Simulation summary

Q: What does DFT (PBEsol) give for Bi substituting for Ge (next to 1 Ge and 4 Rh) in Y2IrRh3Ge4 [C222] (1 in 12)?
A: The N(E) within ~0.4 eV of E_F is 0.469 states/eV per atom.

Q: What does r²SCANh give for Ti_Sc (4-fold site) in monoclinic Sc2I3 (scandium iodide) [C2/m, monoclinic] (8.33% Ti doping) (remark: doubtful: the k-mesh, or the interpolation on it, may be too coarse)?
A: The calculated width of the largest electronic gap close to E_F is 1.050 eV and the calculated ε(lowest unoccupied) − ε(highest occupied) is 1.050 eV.

Task: estimate the DFT (PBEsol) result for La_Sr in tetragonal SrNbNO2 [P4mm, tetragonal] (substituted fraction x = 1/8).
Answer: substitution energy E_sub -0.91 eV

Q: What does r2SCAN meta-GGA give for Si_Al in tetragonal cesium pentafluoroaluminate [P4/mmm, tetragonal] (substituted fraction x = 1/4) (remark: doubtful)?
A: The substitution energy E_sub is 4.46 eV.

Q: What does PBEsol+D3(BJ) give for the (010) surface of CsH2N [P21/m] (10.4 Å film) (remark: doubtful: it includes the strain energy of another functional's geometry)?
A: The surface energy per unit area is 0.26 J m-2.

Q: What does r2SCAN meta-GGA give for Hf3ZrCo4Ni4In4 [P-43m]?
A: The magnetic moment is 0.49 Bohr magnetons per atom.

Q: What does HISS give for tetragonal intermetallic Sc2Cu2Bi (101) [P4/mbm, tetragonal] (film thickness 10.0 Å)?
A: The vacuum work function is 3.29 eV.

Q: What does r2SCAN meta-GGA give for NbMo2Pt [Ama2]?
A: The calculated energy band gap is 0.00 eV.

Task: estimate the MACE-MPA-0 (machine-learned potential) result for rhombohedral Ca3Ni7Ge2 (calcium nickel germanide) [R-3m, rhombohedral].
Answer: Voigt–Reuss–Hill shear modulus 43.58 GPa, Hill-averaged Young's modulus 111.5 GPa, elastic stiffness constant C11 133.9 GPa, elastic stiffness constant C12 49.00 GPa, elastic stiffness constant C13 56.66 GPa and elastic stiffness constant C33 174.4 GPa

Task: estimate the DFT (PBEsol) result for neutral V_O (next to 1 Ge and 2 Si) in orthorhombic SiGeO4 [Cmmm, orthorhombic] (supercell size: 24 atoms, reference: pure elements).
Answer: ΔE_f 4.82 eV

Task: estimate the vdW-DF-cx result for the (001) facet of orthorhombic NbMoSi (niobium molybdenum silicide) [Pnma, orthorhombic] (film thickness 12.0 Å) (remark: doubtful: it includes the strain energy of another functional's geometry).
Answer: surface energy per unit area 2.86 J m-2

Task: estimate the r2SCAN meta-GGA result for a (100) film of Na3CrO4 (about 10 Å thick (on the ordered crystal's own axes)).
Answer: magnetic moment 0.12 Bohr magnetons per atom

Task: estimate the r²SCAN+SOC result for neutral V_La in tetragonal intermetallic BaCaLa [P4/nmm, tetragonal] (supercell size: 24 atoms, reference: pure elements).
Answer: ΔE_f 1.29 eV

Q: What does r2SCAN meta-GGA give for tetragonal intermetallic Ti3TaAl4 [P4/mmm, tetragonal]?
A: The lattice parameter along the a axis is 2.812 angstrom and the c-axis lattice parameter is 16.36 angstrom.

Q: What does HSE06 hybrid DFT give for a neutral Pd-on-Ga antisite (4-fold site) in Sr2Pd4Ga3Al [P-4m2] (40-atom cell)?
A: The N(E) within ~0.4 eV of E_F is 0.413 states/eV per atom.

Task: estimate the BLYP result for neutral V_Sc in tetragonal La2Sc2Ge2N [I4/mmm, tetragonal] (supercell size: 35 atoms).
Answer: N(E) within ~0.4 eV of E_F 0.527 states/eV per atom